Calculated properties

According to r2SCAN meta-GGA, YLuZn17 (R3m) has a calculated density of 7.825 g/cm³, a ⟨dNN⟩ of 2.589 Å, a lattice parameter a of 8.842 Å, a lattice parameter c of 12.93 Å, an avg. distance from Y to its 19 NNs of 3.234 Å and an avg. distance from Lu to its 19 NNs of 3.229 Å.
At the DFT (PBE) level, Sr2CdHg (Fm-3m) shows a calculated density of 6.135 g/cm³, a ⟨dNN⟩ of 3.501 Å, a lattice parameter a of 8.086 Å, an avg. distance from Cd to its 8 NNs of 3.501 Å and an avg. distance from Hg to its 8 NNs of 3.501 Å.
According to DFT (PBEsol), Pb3STe2 (Fmmm) has a calculated density of 8.127 g/cm³, a ⟨dNN⟩ of 3.033 Å and an avg. distance from S to its 6 NNs of 3.069 Å.
According to DFT (PBEsol), PbGe2Si9C12 (P3m1) has a calculated density of 4.641 g/cm³, a ⟨dNN⟩ of 1.912 Å, a lattice parameter a of 6.322 Å, a lattice parameter c of 7.745 Å, an avg. distance from Pb to its 4 NNs of 2.150 Å and an avg. distance from Ge to its 4 NNs of 1.977 Å.
At the DFT (PBE) level, Ca3Hg3As2P (P-6) shows a calculated density of 6.826 g/cm³, a ⟨dNN⟩ of 2.974 Å, a lattice parameter a of 7.729 Å, a lattice parameter c of 4.246 Å, an avg. distance from P to its 9 NNs of 3.050 Å and an avg. distance from As to its 9 NNs of 3.049 Å.
At the DFT (PBEsol) level, Ag6AsPO8 (P23) shows a calculated density of 6.662 g/cm³, a ⟨dNN⟩ of 1.893 Å and a lattice parameter a of 6.033 Å.
According to DFT (PBE), W4Al4Bi3Sb (Imm2) has a calculated density of 11.90 g/cm³, a ⟨dNN⟩ of 2.785 Å, a lattice parameter a of 4.974 Å, a b lattice parameter of 9.954 Å, a lattice parameter c of 8.975 Å and an avg. distance from Bi to its 10 NNs of 2.956 Å.
According to DFT (PBE), Ta3Nb3C4N2 (C2) has a calculated density of 10.33 g/cm³, a ⟨dNN⟩ of 2.126 Å, a lattice parameter a of 10.98 Å, a b lattice parameter of 5.262 Å, a lattice parameter c of 5.930 Å and a conventional unit cell angle β of 122.7 deg.
According to DFT (PBEsol), Ca3GeS (Imma) has a calculated density of 2.712 g/cm³, a ⟨dNN⟩ of 2.743 Å, a lattice parameter a of 7.226 Å, a b lattice parameter of 10.56 Å, a lattice parameter c of 7.221 Å and an avg. distance from S to its 6 NNs of 2.711 Å.
According to r2SCAN meta-GGA, Sn3SiGe4 (P-43m) has a calculated density of 5.245 g/cm³, a ⟨dNN⟩ of 2.523 Å, a lattice parameter a of 5.978 Å, an avg. distance from Si to its 4 NNs of 2.456 Å and an avg. distance from Sn to its 4 NNs of 2.636 Å.
According to DFT (PBE), SnGeSi4O12 (C2) has a calculated density of 3.214 g/cm³, a ⟨dNN⟩ of 1.666 Å, a lattice parameter a of 14.42 Å, a b lattice parameter of 4.979 Å, a lattice parameter c of 9.107 Å and a conventional unit cell angle β of 128.5 deg.
According to DFT (PBEsol), Pa2SO3 (Pn-3m) has a calculated density of 9.770 g/cm³, a ⟨dNN⟩ of 2.464 Å, a lattice parameter a of 5.691 Å, an avg. distance from O to its 4 NNs of 2.464 Å and an avg. distance from S to its 4 NNs of 2.464 Å.